DFT results

Crystal & Space group & Theory & Result \\
\hline
Ba₃InGaSi₂ & Imm2, #44 & r2SCAN & elastic constant (C11) 85.7 GPa; elastic constant (C12) 15.4 GPa; elastic constant (C13) 19.1 GPa; elastic constant (C22) 65.1 GPa; elastic constant (C23) 23.2 GPa; elastic constant (C33) 65.4 GPa \\
Cu3Au-type Pd₃Pb & - & r2SCAN & permittivity at 633 nm (ε1) -16; permittivity at 633 nm (ε2) 36 \\